Computed values

Crystal  System  Theory  Remark  Result
transition state in the aqueous cleavage of the Hf-O bond of Hf(OH)3-OZr(OH)3 (a cluster model of doped or mixed HfO2) by acid hydrolysis with H3O⁺  3 further explicit waters, etchant at 1 mol/L, hydrolysis; at this point: Hf-O breaks  B3LYP-D4/C-PCM  -  Hf–O_LG distance (LG: leaving group) 3.148 Å; modulus of the imaginary frequency ω_i 132 cm^-1
uncovered (0001) face of ruthenium  C atom (bonded to 2 H, N and C; one of 3 alike) of intact adsorbed NEt3, coverage = 0.99/nm2  r2SCAN+rVV10  -  carbon–hydrogen bond length 1.10 Å; carbon–nitrogen bond length 1.49 Å; C–C bond length 1.51 Å; height h above the top non-H atom of the adsorbate-free slab 2.9 Å
amorphous In-Ga-Zn oxide (In:Ga:Zn = 1:1:4)  Zn atom (bonded to 3 O and 1 H; to 4 O without the defect; 1.71 Å from the defect) at an O vacancy holding two H (charge 0; as two H on metals; the missing O was bonded to 1 In and 3 Zn; nearest metals Zn at 1.9 Å, Zn at 2.1 Å, Zn at 2.3 Å, In at 2.6 Å and Zn at 3.1 Å)  r²SCAN  not checked against measurements; a learned potential made the glass; with the core hole its sign may differ  initial-state chemical shift of the Zn 1s binding energy from its mean in the defect-free film 0.41 eV; initial-state Zn 1s core-level shift (CLS) from the same atom's binding energy in the pristine structure 0.57 eV
amorphous In2O3  O atom (neighbours In at 2.12 Å (which has 4 O), In at 2.14 Å (5 O), In at 2.17 Å (6 O)), non-defective cell, melt-quench realization 3  LAK ΔSCF on r2SCAN geometries  not checked against measurements; a learned potential made the glass  ΔBE(O 1s) relative to the O mean in the defect-free film -0.26 eV